Simulation summary

Calculations on Li2YLuS4 (I-4m2) with HSE06 hybrid DFT (remark: doubtful: it includes the strain energy of another functional's geometry) yield an energy of mixing from LiLuS2 and LiYS2 in the I41/amd structure of 1.309 meV/atom.